formula & case & method & remark & result \\
\hline
pristine Mo(110) & tris(tert-butoxy)(hydroxy)silane adsorbed on a full inhibitor layer of (dimethylamino)trimethylsilane (bound by SiMe3(NMe2) → SiC5H14N* + ½ H2; 2.0 per nm²), 1.54 nm² periodic slab, gas held at 10 Pa & transition-state theory on optB88-vdW//r2SCAN+rVV10 & not checked against measurements; with estimated vibrations & log10 θ$_{eq}$ of the intact molecule at 250 °C, neglecting reactions -7.1 \\
Si(100)-(2×1), with one OH and one H on each dimer, and every OH on the same side of the row & MoCl5 adsorbed, 1.18 nm² cell & transition-state theory on rev-vdW-DF2//r2SCAN+rVV10 & not checked against measurements; a lower, reacted state exists; includes a surface proton's move & k$_B$ T² d ln k$_{des}$/dT for molecular desorption at 250 °C 1.52 eV; log10 of the molecular desorption rate constant in s⁻¹ at 150 °C 1.0; log10 of the molecular desorption rate constant in s⁻¹ at 250 °C 4.5; log10 of the molecular desorption rate constant in s⁻¹ at 350 °C 6.9; log10 of the molecular desorption rate constant in s⁻¹ at 450 °C 8.5 \\
bare W(110) & reaction C11H26NSi* + H2O → C11H27NSi + OH* at a full inhibitor layer of (dimethylamino)dimethyl(octyl)silane (bound by SiMe2(nOct)(NMe2) → SiC11H26N* + CH3*; 1.3 per nm²), 1.48 nm² cell, gas at 10 Pa & transition-state theory on rev-vdW-DF2//r2SCAN+rVV10 & r2SCAN+rVV10 missed its lab check on layers' densities and losses; crowded by its periodic images; its electronic state is in doubt; the adsorbed product is no minimum; the loss may only thin the layer; the products lie above the transition state; with estimated vibrations & log10(r$_{net}$ / s⁻¹) per site at 150 °C, competing reactions neglected -18.6; log10(r$_{net}$ / s⁻¹) per site at 250 °C, competing reactions neglected -10.9; log10(r$_{net}$ / s⁻¹) per site at 350 °C, competing reactions neglected -5.8; log10(r$_{net}$ / s⁻¹) per site at 450 °C, competing reactions neglected -2.1 \\
(0001)-oriented 4H-SiC whose topmost Si atoms each carry one chemisorbed H & reaction Si-H* + HfCp(NMe2)3 → Si-NMe2* + HfH(C5H5)(NMe2)2 (HfCp(NMe2)3 = (cyclopentadienyl)tris(dimethylamido)hafnium), 0.98 nm² supercell & ωB97M-V//r2SCAN+rVV10 & r2SCAN+rVV10 missed its lab check on barriers; on the hexagonally stacked one of this polytype's two terraces & activation energy from the adsorbed state 2.68 eV; transition-state energy referenced to the reactants at infinite separation 1.90 eV \\
pristine Rh(111) & reaction [C5H14NSi]* + Hf(NMe2)4 → NMe2* + [C5H14NSi]Hf(NMe2)3* (Hf(NMe2)4 = tetrakis(dimethylamido)hafnium) at a full inhibitor layer of (dimethylamino)trimethylsilane (bound by SiMe3(NMe2) → SiC5H14N* + ½ H2; 2.0 per nm²), 0.99 nm² periodic slab, gas held at 10 Pa & transition-state theory on r2SCAN+rVV10 & not checked against measurements; from a constrained structure, not a true saddle; r2SCAN+rVV10's magnetism here may be an artefact; with estimated vibrations & log10 of the pre-exponential factor for the reaction from the adsorbed state in s⁻¹ at 250 °C 8.5; log10(k/s⁻¹) from the adsorbed state at 250 °C -27.3 \\
non-crystalline SiO$_2$ with 4.1 surface OH groups per square nanometer & reaction O-[C3H9Si]* + Y(MeCp)3 → O-Y(MeCp)2* + [C3H9Si]MeCp (Y(MeCp)3 = tris(methylcyclopentadienyl)yttrium) at a full inhibitor layer of (dimethylamino)trimethylsilane (bound by SiMe3(NMe2) + H* → SiC3H9* + C2H7N; 2.8 per nm²), less one molecule per cell,, 1.45 nm² periodic slab, gas held at 10 Pa & transition-state theory on rev-vdW-DF2//r2SCAN+rVV10 & not checked against measurements; a higher saddle may lie on the way; from a constrained structure, not a true saddle; one patch of a glass that a learned potential made; the slab has a lower form; with estimated vibrations & log10(k/s⁻¹) from the adsorbed state at 250 °C -20.9 \\
TiN(111), with a full layer of O in the places of the next N, and H on one O in three & reaction O-H* + Hf(MeCp)2Me(OMe) → O-Hf(MeCp)2(OMe)* + CH4 (Hf(MeCp)2Me(OMe) = methoxo(methyl)bis(methylcyclopentadienyl)hafnium), 1.62 nm² cell & r2SCAN+rVV10 & - & Hf–O bond length of the newly formed bond in the product 2.22 angstrom \\
non-crystalline HfO$_2$ with 6.7 surface OH groups per square nanometer & reaction [CHO2]* + Hf(NMe2)4 → NMe2* + [CHO2]Hf(NMe2)3* (Hf(NMe2)4 = tetrakis(dimethylamido)hafnium) at a full inhibitor layer of HCOOH (bound by HCOOH + OH* → CHO2* + H2O; 6.7 per nm²), less one molecule per cell,, 1.19 nm² supercell & optB88-vdW//r2SCAN+rVV10 & not checked against measurements; one patch of a glass that a learned potential made & ΔE$_{rxn}$ (separated reactants → adsorbed products) -1.90 eV \\
pristine Cu(111) & reaction [C2H3O2]* + Hf(OiPr)4 → OiPr* + [C2H3O2]Hf(OiPr)3* (Hf(OiPr)4 = tetraisopropoxohafnium) at a full inhibitor layer of acetic acid (bound by AcOH → C2H3O2* + ½ H2; 6.7 per nm²), less one molecule per cell,, 1.48 nm² periodic slab, gas held at 10 Pa & transition-state theory on optB88-vdW//r2SCAN+rVV10 & not checked against measurements; an unconfirmed saddle; the product can fall back, so it assumes a further step that takes 1 s; with estimated vibrations & log10(r$_{net}$ / s⁻¹) per site at 150 °C, competing reactions neglected -3.3; log10(r$_{net}$ / s⁻¹) per site at 250 °C, competing reactions neglected -5.7; log10(r$_{net}$ / s⁻¹) per site at 350 °C, competing reactions neglected -7.2 \\
pristine Ru(0001) & reaction [C5H14NSi]* + Ru(acac)3 → acac* + [C5H14NSi]Ru(acac)2* (Ru(acac)3 = tris(acetylacetonato)ruthenium) at a full inhibitor layer of (dimethylamino)trimethylsilane (bound by SiMe3(NMe2) → SiC5H14N* + ½ H2; 1.9 per nm²), 1.57 nm² periodic slab, gas held at 10 Pa & transition-state theory on r2SCAN+rVV10 & not checked against measurements; from a constrained structure, not a true saddle; with estimated vibrations & log10 of the pre-exponential factor for the reaction from the adsorbed state in s⁻¹ at 250 °C 8.6; log10(k/s⁻¹) from the adsorbed state at 250 °C -25.2 \\
non-crystalline Al$_2$O$_3$ with 7.2 surface OH groups per square nanometer & MoCl5 adsorbed on a full inhibitor layer of phenylphosphonic acid (bound by PhPO3H2 + OH* → PC6H6O3* + H2O; 3.6 per nm²), 1.11 nm² periodic slab, gas held at 10 Pa & transition-state theory on rev-vdW-DF2//r2SCAN+rVV10 & not checked against measurements; one patch of a glass that a learned potential made; the slab has a lower form; with estimated vibrations & log10 θ$_{eq}$ of the intact molecule at 400 °C, neglecting reactions -7.3 \\
wurtzite CoO(0001) with 5.7 bridging OH per nm² (a model of cobalt's native oxide), carrying the product of O-H* + Mo(NtBu)2(NMe2)2 → O-Mo(NtBu)2(NMe2)* + HNMe2 & reaction Mo(NtBu)2(NMe2)* + H2 → MoH(NtBu)2* + HNMe2, 1.40 nm² cell, gas at 10 Pa & transition-state theory on r2SCAN+rVV10 & not checked against measurements; the reference surface relaxed to a lower form; with estimated vibrations & log10[k$_{des}$(product) (s⁻¹)] at 250 °C 7.4; base-10 logarithm of the reactive sticking coefficient, 250 °C -13.2 \\